- the reaction Rh(CH2CHCHCH2)(Cp)* → Rh(Cp)* + CH2CHCHCH2* on Rh(111) precovered with 7.6 CO per nm², 1.57 nm² cell: rev-vdW-DF2 (remark: a lower path may have been missed; DFT didn't follow the whole path) Rh-C distance in the transition state (breaking bond) 2.07 Å, magnitude of the transition state's imaginary frequency (rigid slab) 28 cm-1, net Bader charge on the adsorbate in the transition state 0.55 e, zero-point correction to the forward barrier -0.03 eV